[HSE06] TaIrRhZn (Imm2): DOS within ~0.4 eV of EF = 0.233 states/eV per atom
[r2SCAN+D3(BJ)-ATM] TiNbRu4Rh2Al4 (C2/m, monoclinic): DOS within ~0.4 eV of EF = 0.268 states/eV per atom
[PBEsol] TiMo2AlC2 (P63/mmc): DOS within ~0.4 eV of EF = 0.437 states/eV per atom, GH = 139.7 GPa, Young's modulus E in the Hill approximation = 349.6 GPa, elastic stiffness c11 = 410.5 GPa, elastic stiffness c12 = 158.4 GPa, elastic stiffness c13 = 145.9 GPa
[r2SCAN+SOC] LaAu2Si2 (Fmmm, orthorhombic): DOS within ~0.4 eV of EF = 0.261 states/eV per atom
[vdW-DF] Pd5Ge7 (I4mm): DOS within ~0.4 eV of EF = 0.387 states/eV per atom
[r2SCAN+SOC] Ta6C5 (C2/m), +2% biaxial strain in the (001) plane, other dimensions held: DOS within ~0.4 eV of EF = 0.326 states/eV per atom, strain energy per atom = 18.76 meV atom⁻¹, mean biaxial stress (tension positive) = 12.01 GPa
[WC] LuBiO2 (R-3m, rhombohedral): DOS within ~0.4 eV of EF = 0.173 states/eV per atom
[HSE06] NbV2Al (I4/mmm, tetragonal): DOS within ~0.4 eV of EF = 0.514 states/eV per atom, ω_max(Γ) of the simulation cell = 359.6 cm^-1, energy of mixing ΔE_mix (reference states: V3Al and Nb3Al, both in space group P4/mmm) = 50.58 meV atom⁻¹